Computed values

crystal & space group & case & functional & remark & result \\
\hline
InP (indium phosphide) & No. 216 & (110) cleavage through a layer of interstitial H, H sheet, 2.03 per nm² or 1 per 2 primitive cells of the plane, charge-balanced cell, cut between atomic planes 2.09 Å apart, In and P outermost on either side, post-cleavage relaxed surface with H & r2SCAN & on a k-mesh that may miss the band edges & calculated slab Eg (incl. surface states) 0.33 eV \\
4H-polytype SiC(0001) with a full layer of H, one on each top Si atom & - & recoil ejection of SiH from the surface, kick 25° from the outward normal at a random open azimuth to the group SiH as a whole, which has 3 Si-C bonds to the surface and whose Si lies 1.49 Å below the highest atom, 0.98 nm² cell at 0 K & r2SCAN & on a coarse k-mesh that may miss the band edges & calculated slab band gap before the recoil 3.14 eV \\